Calculated properties

[transition-state theory on rev-vdW-DF2//r²SCAN+rVV10] clean Ge(111)-2x2, adatom model, reaction Ge2H6(g) → Ge2H5* + H* (dissociative adsorption; Ge2H5 goes to the Ge adatom and H to the Ge rest atom) at an adatom and the nearest rest atom (bare Ge and bare Ge), 1.66 nm² cell (remark: r2SCAN+rVV10 missed its lab check on barriers; a lower path may exist): log10 of the reaction rate per free site in s⁻¹ from the gas at 1 Torr and 300 °C = -2.9, log10 of the reaction rate per free site in s⁻¹ from the gas at 1 Torr and 400 °C = -2.1, log10 of the reaction rate per free site in s⁻¹ from the gas at 1 Torr and 500 °C = -1.5, common logarithm of the rate constant in s⁻¹ for the adsorbed reactant to cross the barrier at 300 °C = 4.9, common logarithm of the rate constant in s⁻¹ for the adsorbed reactant to cross the barrier at 400 °C = 6.0, common logarithm of the rate constant in s⁻¹ for the adsorbed reactant to cross the barrier at 500 °C = 6.8
[transition-state theory on r²SCAN+rVV10] Si0.5Ge0.5(100)-(2×1), with one H on each dimer atom, etch step H2O2(g) → H2O (near the surface, with no covalent bond to it) + O (on a further Ge and its neighbour Ge), with the surface's Ge-Ge and Ge-Ge parted (the first reaction of H2O2 near the Ge-Ge back bond of (*Ge)(*Si)(*SiH)GeH), near the site: one Ge that starts bonded to Si at 2.38, Ge at 2.44, Ge at 2.44 and Ge at 2.46 Å, 1.22 nm² cell (remark: this method missed its lab check on barriers; another bond may react more easily; one random arrangement of the alloy): log10 of the reaction rate per free site in s⁻¹ from the gas phase at 1 Torr and 25 °C = -4.5, log10 of the reaction rate per free site in s⁻¹ from the gas phase at 1 Torr and 250 °C = -1.2, log10 of the reaction rate per free site in s⁻¹ from the gas phase at 1 Torr and 600 °C = 0.8, log10 of the rate constant in s⁻¹ for passage from the adsorbed state through the TS at 25 °C = 0.3, log10 of the rate constant in s⁻¹ for passage from the adsorbed state through the TS at 250 °C = 5.3, log10 of the rate constant in s⁻¹ for passage from the adsorbed state through the TS at 600 °C = 8.0
[transition-state theory on HSE06-D3(BJ)//r²SCAN+rVV10 with a ωB97M-V cluster correction] bromine-terminated silicon (111) with one Si-Br bond per top-layer atom, etch step (*Si)3SiBr + H2O(g) → (*Si)3Si(OH) + HBr(g) (H2O replacing Br), 1.15 nm² cell (remark: r2SCAN+rVV10 missed its lab check on barriers; a higher saddle may lie on the way): log10 of the reaction rate per free site in s⁻¹ from the gas phase at 1 Torr and 25 °C = -24.9, log10 of the reaction rate per free site in s⁻¹ from the gas phase at 1 Torr and 250 °C = -13.6, log10 of the reaction rate per free site in s⁻¹ from the gas phase at 1 Torr and 600 °C = -7.5, log10 of the rate constant in s⁻¹ for passage from the adsorbed state through the TS at 25 °C = -18.7
[transition-state theory on RPBE//r²SCAN+rVV10] α-cristobalite SiO2(101) with a surface NH2 density of 4.9 nm⁻², etch step (*O)2SiF2 + HF(g) → (*O)SiF3 + *OH (HF breaking the Si-O back bond, with a neighbouring group of the surface as the proton's relay; once the site has reacted with 1 HF), 1.63 nm² cell (remark: r2SCAN+rVV10 missed its lab check on barriers; the surface is metastable, as it has a lower form): log10 of the reaction rate per free site in s⁻¹ from the gas phase at 1 Torr and 25 °C = -7.2, log10 of the reaction rate per free site in s⁻¹ from the gas phase at 1 Torr and 250 °C = -3.4, log10 of the reaction rate per free site in s⁻¹ from the gas phase at 1 Torr and 600 °C = -1.3, log10 of the rate constant in s⁻¹ for passage from the adsorbed state through the TS at 25 °C = -3.0, log10 of the rate constant in s⁻¹ for passage from the adsorbed state through the TS at 250 °C = 3.2, log10 of the rate constant in s⁻¹ for passage from the adsorbed state through the TS at 600 °C = 6.6
[transition-state theory on HSE06-D3(BJ)//r²SCAN+rVV10] hydroxylated α-Al2O3(0001) with 15.3 bridging OH per nm², reaction O-AlMe(OiPr)* + N2O → O-Al(OMe)(OiPr)* + N2 (oxidant's insertion; following O-H* + AlMe2(OiPr) → O-AlMe(OiPr)* + CH4; the grafted Al is bonded to one O and one OH of the surface), 1.37 nm² cell (remark: not checked against measurements): log10 of the reaction rate per free site (s⁻¹) from the gas phase at 1 Torr and 100 °C = -17.6, log10 of the reaction rate per free site (s⁻¹) from the gas phase at 1 Torr and 200 °C = -13.4, log10 of the reaction rate per free site (s⁻¹) from the gas phase at 1 Torr and 300 °C = -10.6, log10 of the reaction rate per free site (s⁻¹) from the gas phase at 1 Torr and 400 °C = -8.6, lg(k/s⁻¹) for passage over the barrier from the adsorbed state at 100 °C = -12.8, lg(k/s⁻¹) for passage over the barrier from the adsorbed state at 200 °C = -7.7
[transition-state theory on RPBE//r²SCAN+rVV10] fluorinated w-ZnO(10-10) (11.9 F/nm²), ligand transfer F* + SiFCl3 → Cl* + SiF2Cl2, which hands Cl to a top Zn atom (originally bonded to 4 F and 1 O), 1.34 nm² cell (remark: r2SCAN+rVV10 missed its lab check on barriers; the surface is metastable, as it has a lower form): log10 of the reaction rate per free site (s⁻¹) from the gas at 1 Torr and 150 °C = -13.4, log10 of the reaction rate per free site (s⁻¹) from the gas at 1 Torr and 250 °C = -10.6, log10 of the reaction rate per free site (s⁻¹) from the gas at 1 Torr and 350 °C = -8.8
[transition-state theory on r²SCAN+rVV10] β-Si3N4(0001) surface with 6.0 NH2 groups and 6.0 NH groups per nm², etch step (*N)2(*NH)SiH + HCl(g) → (*N)2(*NH)SiCl + H2(g) (HCl replacing H), 1.50 nm² cell (remark: this method missed its lab check on barriers; a higher saddle may lie on the way): log10 of the reaction rate per free site in s⁻¹ from the gas phase at 1 Torr and 250 °C = -5.2, log10 of the reaction rate per free site in s⁻¹ from the gas phase at 1 Torr and 600 °C = -1.8
[transition-state theory on rev-vdW-DF2//r²SCAN+rVV10] otherwise bare InN(10-10), reaction Al(CH3)3(g) + NH2* → NH(Al(CH3)2)* + CH4(g) (exchange with a surface group; the two bonds swap partners) at a surface In atom, a neighbouring N bears H, 1.61 nm² cell (remark: not checked against measurements; the surface rearranged as it relaxed): log10 of the reaction rate per free site in s⁻¹ from the gas at 1 Torr and 700 °C = 4.3, common logarithm of the rate constant in s⁻¹ for the adsorbed reactant to cross the barrier at 400 °C = 3.3, common logarithm of the rate constant in s⁻¹ for the adsorbed reactant to cross the barrier at 550 °C = 5.1, common logarithm of the rate constant in s⁻¹ for the adsorbed reactant to cross the barrier at 700 °C = 6.4
[transition-state theory on rev-vdW-DF2//r²SCAN+rVV10] clean anatase TiO2(001), etch step CH2F2(g) → CH2 (on 2 O) + 2 F (each on 1 Ti), with the surface's Ti-O and Ti-O parted (CH2F2 breaking its C-F bond), 1.28 nm² cell (remark: not checked against measurements; the surface is metastable, as it has a lower form): log10 of the reaction rate per free site (s⁻¹) from the gas at 1 Torr and 25 °C = -3.2, log10 of the reaction rate per free site (s⁻¹) from the gas at 1 Torr and 250 °C = -1.5, log10 of the reaction rate per free site (s⁻¹) from the gas at 1 Torr and 600 °C = -0.4, lg(k/s⁻¹) at 25 °C, reactant already adsorbed = 1.4, lg(k/s⁻¹) at 250 °C, reactant already adsorbed = 6.1, lg(k/s⁻¹) at 600 °C, reactant already adsorbed = 8.7
[transition-state theory on r²SCAN+rVV10] otherwise clean GaAs(110), reaction PH3(g) + Cl* → PH2* + HCl(g) (exchange with a surface group; the molecule's H atom bonds to the surface group's Cl atom, and the rest of the molecule stays on the surface) at a surface Ga atom, a neighbouring As bears H, 1.35 nm² cell (remark: not checked against measurements; a lower path may exist; the barrier may be largely the molecule's release from another site; the products lie above the transition state): log10 of the reaction rate per free site in s⁻¹ from the gas at 1 Torr and 400 °C = -2.6, log10 of the reaction rate per free site in s⁻¹ from the gas at 1 Torr and 550 °C = -1.7, log10 of the reaction rate per free site in s⁻¹ from the gas at 1 Torr and 700 °C = -1.0, common logarithm of the rate constant in s⁻¹ for the adsorbed reactant to cross the barrier at 400 °C = 0.5, common logarithm of the rate constant in s⁻¹ for the adsorbed reactant to cross the barrier at 550 °C = 2.8, common logarithm of the rate constant in s⁻¹ for the adsorbed reactant to cross the barrier at 700 °C = 4.3